Simulation summary

Crystal; Space group; Case; Method; Remark; Result
BiSbSeTe2; #8; ultrathin sheet, 1L; r2SCAN+rVV10; doubtful: it includes the strain energy of another functional's geometry; enthalpy of formation -0.18 eV/atom
Ga3Au4La2Sb; #115; neutral La vacancy, simulation box of 30 atoms; DFT (r2SCAN); -; "mean outward displacement of first-shell atoms from the defect site 0.001 Å; greatest distance moved by any host atom 0.151 Å"
Nb5W2; I4/mmm; -; hybrid DFT (HSE06); -; DOS within ~0.4 eV of E_F 0.852 states/eV per atom
BaHfAs2; P63/mmc; -; PET-OMat-S (machine-learned potential); without LO-TO splitting; top zone-centre optical mode 190 1/cm
Sn3GaZn4Sr2; #115; In-on-Sn substitution (4-fold site), 1 of 12 replaced; DFT (r2SCAN); -; "unit cell dimension a 4.498 Å; c-axis lattice parameter 11.44 Å; mean distance between the dopant and its 4 nearest neighbours 2.696 Å; relative variation of the volume per atom -0.222 %"
AgIr2Mg3; -; slab cut parallel to the (110) plane, approximately 11 Å thick, indexed in the ordered unit cell, with Au on the outermost Ag sites; BEEF-vdW; -; E_vac − E_F 4.51 eV
In2PSb; -; slab cut parallel to the (110) plane, approx. thickness 9 Å, N instead of the outermost P; DFT (r2SCAN); -; ionization potential 4.84 eV
CoZrC; #189; (10-10) surface plane, 20.6 Å thick; hybrid DFT (HSE06); doubtful: it includes the strain energy of another functional's geometry; surface energy 2.27 J/m^2
Mo6W5Ta; #71; (001) surface plane, 6.7 Å thick; DFT (r2SCAN); -; calculated band gap 0.00 eV
CrMo3Nb4; #123; -; DFT (PBEsol); -; "unit cell dimension a 3.165 Å; c-axis lattice parameter 12.66 Å; mass per unit volume 9.316 g/cc; mean nearest-neighbour distance 2.734 Å; shortest interatomic distance 2.701 Å"
YbZnSn; P63mc; (11-20) surface, 9.2 Å film; r2SCAN+rVV10; doubtful; DOS within ~0.2 eV of E_F 1.652 states/eV per atom
AuPdSb2; -; slab cut parallel to the (10-10) plane, approx. thickness 15 Å, Sn instead of the outermost Sb; DFT (r2SCAN); -; E_vac − E_F 4.31 eV
Zn6Ti; #166; (0001) surface plane, 6.9 Å thick; DFT (PBEsol); -; surface energy 1.20 J/m^2
Pd3Ca2Si; #166; -; hybrid DFT (HSE06); -; "elastic stiffness constant C33 188.5 GPa; elastic stiffness constant C44 21.06 GPa; ν (Hill average) 0.334"
ZrPbO4; I41/a; (110) surface, 5.5 Å film; r2SCAN+rVV10; -; ionization potential 6.11 eV
Hf3N2; #167; (10-11) surface plane, 6.8 Å thick; DFT (r2SCAN); -; "mean nearest-neighbour distance 2.142 Å; slab thickness between the outermost nuclei 5.888 Å; shortest interatomic distance 2.053 Å"